Simulation summary

rearranged form of amorphous HfO2 with F, then modified (O replaced by 2 F: 3.3 per nm²), recoil ejection of HfF from the surface, outward normal recoil of the entire HfF group, E = 15.9 eV (6 Hf-F bonds to the substrate, Hf depth 1.82 Å from the topmost atom), 1.19 nm² lateral cell, 0 K, 1 trajectory, ejected fragment = kicked atoms + ligands carried along − any that split off by r²SCAN molecular dynamics (remark: may be off, as the trajectory didn't conserve energy well; a learned potential made the glass) -> restoring (binding) force on the ejecting fragment at 141.75 fs 0.13 eV/Å, restoring (binding) force on the ejecting fragment at 170.66 fs -1.36 eV/Å, restoring (binding) force on the ejecting fragment at 194.66 fs 1.06 eV/Å, restoring (binding) force on the ejecting fragment at 220.96 fs 2.21 eV/Å, restoring (binding) force on the ejecting fragment at 250.65 fs 1.64 eV/Å
β-Si3N4(0001) carrying 6.0 Si–H/nm² and 6.0 NH/nm², recoil ejection of SiH from the surface, outward normal recoil of the entire SiH group, E = 19.9 eV (3 Si-N bonds to the substrate, Si depth 1.16 Å from the topmost atom), 1.50 nm² lateral cell, 0 K, 1 trajectory, ejected fragment = kicked atoms + ligands carried along − any that split off by r²SCAN molecular dynamics (remark: may be off, as the trajectory didn't conserve energy well) -> restoring (binding) force on the ejecting fragment at 225.44 fs 2.19 eV/Å, restoring (binding) force on the ejecting fragment at 270.78 fs -2.31 eV/Å, restoring (binding) force on the ejecting fragment at 409.26 fs -3.61 eV/Å